DFT results

| Crystal | Space group | Case | Functional | Work function φ [eV] |
|---|---|---|---|---|
| RhCo₂Al₃ intermetallic | P4/mmm | (110) face, 8.2 Å film | PBEsol | 4.97 |